When SrZnO2 (strontium zinc oxide) [Pna21] is calculated with r2SCAN, the quadrupole coupling size (Zn) is 6.20 MHz and the highest NQR line (Zn) is 1.84 MHz.

We ran r2SCAN+rVV10 on CaIn2Sb2 [R-3m] and found that its quadrupole coupling size (In) is 167 MHz, its highest NQR line (In) is 27.9 MHz, its field gradient Vzz (Sb) is -8.78 ×10²¹ V/m², its field gradient's asymmetry (Sb) is 0.00, its quadrupole coupling size (Sb) is 115 MHz and its highest NQR line (Sb) is 34.6 MHz.